Formula	Case	Theory	Pull-back force on Al at 35.24 fs [eV/Å]	Pull-back force on Al at 41.44 fs [eV/Å]	Pull-back force on Al at 49.55 fs [eV/Å]	Pull-back force on Al at 56.92 fs [eV/Å]	Pull-back force on Al at 66.52 fs [eV/Å]
(111)-oriented aluminum with 29.0 × 10¹⁴ fluorine atoms/cm² added to its bare surface	recoil ejection of Al from the surface, kick along the outward normal to the Al atom, which has 6 Al-F and 3 Al-Al bonds to the surface and lies 0.98 Å below the highest atom, 0.83 nm² cell at 0 K, one trajectory after a recoil of 22.91 eV	r2SCAN molecular dynamics	2.53	2.37	1.98	1.59	1.22